First-principles data

gas-phase reaction PtCl2(PMe3)2 → PtCl(PMe3)2 + Cl
functional: a collision-limit estimate on ωB97M(2)//PBE0-D3(BJ)
remark: not checked against measurements
log10 of an upper bound on the high-pressure rate constant in s⁻¹ (200 °C): -25.8
log10 of an upper bound on the high-pressure rate constant in s⁻¹ (300 °C): -18.2
log10 of an upper bound on the high-pressure rate constant in s⁻¹ (400 °C): -12.9